Computed values

Formula & Space group & Method & Remark & ΔH$_f$ [eV per atom] \\
\hline
MgIn2Se4 & I-4 & PBEsol+SOC & doubtful: it includes the strain energy of another functional's geometry & -0.70 \\
ordered W$_{0.5}$Mo$_{0.5}$Pt & #65 & LDA & - & -0.27 \\
In$_3$AlN$_2$PAs & #8 & GGA-PBEsol & - & -0.10 \\
ordered Mg$_{0.25}$Zn$_{0.75}$S$_{0.25}$Te$_{0.25}$Se$_{0.5}$ & #25 & WC & doubtful: it includes the strain energy of another functional's geometry & -0.71 \\
RuTa$_5$ & #12 & HSE & - & -0.29 \\
Au$_3$W$_2$Nb & #123 & r²SCAN & - & 0.30 \\
Ba$_2$AsPS$_6$ & #146 & mBEEF & doubtful: it includes the strain energy of another functional's geometry & -1.20 \\
SnCd$_2$Mg & #123 & LDA & - & -0.07 \\
ordered Sn$_{0.25}$Ge$_{0.625}$Si$_{0.125}$ & #156 & r2SCAN-L & - & 0.07 \\
InCd$_2$Ba$_2$ & #71 & HSE & - & -0.38 \\
CdNSe$_2$S & #2 & rVV10 & - & 0.17 \\
ordered Cd$_{0.5}$Hg$_{0.5}$S$_{0.5}$Te$_{0.5}$ & #25 & GGA-PBEsol & - & -0.34 \\